Simulation summary

La11Al12O35 (space group Amm2), (211) surface by r2SCAN → specific surface energy 1.5 J m-2
ZnAl2P2S (space group Imm2) by r2SCAN → volume 20 Å³ per atom
ordered Mg0.8Zn0.2O (space group C2/m, #12) by r2SCAN+rVV10 → magnetic moment 0.0 μB per atom
LiMn2FeO6 (space group C2/m, #12), (001) face, terminated at a different atomic plane by r2SCAN+U (remark: may be polar) → specific surface energy 0.7 J m-2
Sc2Hf3CN4 (space group I4/mmm, #139) by r2SCAN → volume 12 Å³ per atom
ZnUZr22O24N16 (space group Pm, #6) by r2SCANh → crystallographic density Dx 5.31 g/cm^3
YAcS3 (space group Pnma, #62) by r2SCAN+rVV10 → ΔHf -2.5 eV/atom
Pb2Y2O7 (space group Fd-3m, #227), neutral O vacancy, at the O-rich extreme by HSE06 → E_form 1.8 eV
MgRhP (space group Pnma, #62), (210) face by r2SCAN → WF 4.3 eV
Ti4Au5C3 (space group P63/mmc), face: (0 0 1), rich: Au by r2SCAN → (001) surface energy γ for the lowest-energy termination at the gold-rich limit 0.80 J m-2
Zr4TlB7 (space group P-6m2, #187) by r2SCAN → crystallographic density Dx 7.44 g/cm^3, decomposition energy ΔEd (compound minus competing phases) 24 meV atom⁻¹, cohesive energy Ec 6.60 eV/atom, density of states at the Fermi level 0.21 per eV per atom
Sr2Zn3O5 (space group Immm, #71) by HSE06 → volume 13 Å³ per atom
Ga2Al2GeSb2Te (space group P21212), (011) surface by r2SCAN+rVV10 (remark: may be polar) → specific surface energy 0.9 J m-2
La4Ga6IF (space group R3m, #160) by r2SCAN+rVV10 → crystallographic density Dx 6.25 g/cm^3, decomposition energy ΔEd (compound minus competing phases) 46 meV atom⁻¹, cohesive energy Ec 4.43 eV/atom, density of states at the Fermi level 0.34 per eV per atom
RuW5N6 (space group I4/mmm, #139) by r2SCAN → site magnetic moment (max.) 0.09 μ_B, saturation magnetisation μ_0M_s 0.01 T, modulus of the electron spin polarization P(EF) 1 %
SnV2CS2 (space group P-3m1) by PBEsol → magnetic moment 0.0 μB per atom